We ran DFT (r2SCAN) on rhombohedral bismuth ferrite (space group #161) and found that its net magnetic moment μ is 0.0 Bohr magnetons per atom. As measured, BiFeO3 (perovskite) has a saturation moment per atom of 0.01 μB (in a saturating field, 5 K, weak ferromagnetism of canted antiferromagnet, epitaxial film, SQUID magnetometry). We ran DFT (r2SCAN) on YRe2 (space group P63/mmc) and found that its net magnetic moment μ is 0.0 Bohr magnetons per atom. We ran DFT (r2SCAN) on Li2Zn3Al (space group #194) and found that its net magnetic moment μ is 0.0 Bohr magnetons per atom. We ran DFT (r2SCAN) on K2PtBr6 (potassium hexabromoplatinate(IV)) (space group #87) and found that its net magnetic moment μ is 0.0 Bohr magnetons per atom. We ran DFT (r2SCAN) on Li2PdPt (space group R3m) and found that its net magnetic moment μ is 0.0 Bohr magnetons per atom. We ran DFT (r2SCAN) on YIn7P8 (space group #216) and found that its net magnetic moment μ is 0.0 Bohr magnetons per atom. We ran DFT (r2SCAN) on Ti2NbSi (space group I-4) and found that its net magnetic moment μ is 0.0 Bohr magnetons per atom. We ran DFT (PBEsol) on Na3AsS4 (space group P-421c) and found that its net magnetic moment μ is 0.0 Bohr magnetons per atom. We ran DFT (PBE) on Sc3H2CO (space group #160) and found that its net magnetic moment μ is 0.0 Bohr magnetons per atom. When AcSbTe (space group P4/nmm) is calculated with r2SCAN+rVV10, the net magnetic moment μ is 0.0 Bohr magnetons per atom. When Lu2PS (space group #141) is calculated with DFT (r2SCAN), the net magnetic moment μ is 0.0 Bohr magnetons per atom. When Tl7Se (space group #123) is calculated with DFT (r2SCAN), the net magnetic moment μ is 0.0 Bohr magnetons per atom.